interstitial H at the coincidence interface of C54 TiSi2(001) with N-terminated TiN(111), one solute atom per 1.38 nm², matched at 7:19 surface cells, rotated by 4.2°, TiN strained by -3.1% and -3.6%, with a the shortest axis and c the longest by RPBE (remark: not checked against measurements; an idealized interface, with no sites tried inside the TiN) → interstitial segregation energy from bulk TiSi2 at the lowest-energy segregation site (negative if exothermic) -0.42 eV